With r²SCAN, we obtain for CuS (P63mc) a formation energy per atom of -0.3 eV/atom. As measured, CuS (hexagonal, P63/mmc) has a formation enthalpy of -53 kJ/mol.
Calculations on K3Na2AuO2Te (P-4m2) (+2% biaxial strain in the (001) plane, other dimensions held) with r²SCAN yield an effective mass of electrons of 1.03 m₀.
With DD-RSH-CAM, we obtain for zinc-blende BeS (F-43m) (-1.5% biaxial strain in the (111) plane) a calculated electronic band gap of 4.4 eV. Measurements on unstrained BeS (F-43m) find a band gap of 5.5 eV.
Calculations on BaAu2HfSe4 (No. 23) with HSE yield a formation energy per atom of -1.1 eV/atom.
Calculations on ZrPdCuIn (No. 216) with DFT-LDA yield a density of states within about 0.2 eV of the Fermi energy of 0.377 states/eV per atom and a ⟨v_F⟩ of 4.664 10⁵ m/s.
With GGA-PBEsol, we obtain for MnPd2In (Fm-3m) (+3% biaxial strain in the (001) plane) a density of states within about 0.2 eV of the Fermi energy of 0.528 states/eV per atom, a ⟨v_F⟩ of 6.011 10⁵ m/s, a spin polarization near E_F of -28.48 %, a largest atomic spin magnetic moment of 3.855 μB, a magnetocrystalline anisotropy energy (positive for an easy axis) of 0.064 meV/atom and a K_MCA (> 0 for an easy axis) of 0.647 MJ/m³. As measured, unstrained MnPd2In (cubic, Fm-3m) has an ordered moment of 4.3 μB (for Mn, 4.2 K).
Calculations on GaAl5P5As (No. 156) with sX-LDA yield a calculated minimum vertical band gap of 2.312 eV and a directional harmonic mean hole mass ⟨1/m_h*⟩⁻¹ of 0.368 m₀.
Calculations on ordered Cs0.5Rb1.5S (No. 115) with r²SCAN yield an elastic constant C13 of 10.89 GPa, an elastic constant C33 of 28.85 GPa, an elastic constant C44 of 5.51 GPa, a Poisson's ratio (Voigt–Reuss–Hill average) of 0.323, a polycrystalline P-wave velocity of 2.906 km s⁻¹ and a speed of sound (shear waves, polycrystal) of 1.487 km s⁻¹.
Calculations on KCr2F7 (No. 65) (on the lattice of KTi2F7) with HSE yield a calculated electronic band gap of 2.8 eV.
Calculations on Sr4BaS5 (I4/mmm) with WC yield a directional harmonic mean hole mass ⟨1/m_h*⟩⁻¹ of 0.529 m₀, a G_Hill of 32.93 GPa, a Young's modulus E in the Hill approximation of 82.05 GPa, an elastic constant C11 of 95.08 GPa and an elastic constant C12 of 48.23 GPa.
Calculations on Ba3GeO (Pnma) (+2.4% shear strain between [001] and [100]) with PET-OMAD-S (machine-learned potential) yield an E_strain of 1.258 meV/atom and a σ_shear of 0.496 GPa.
With r²SCAN, we obtain for Pb2MgZn3S6 (Pm) an average distance from the Pb site to its 4 nearest neighbors of 2.894 Å.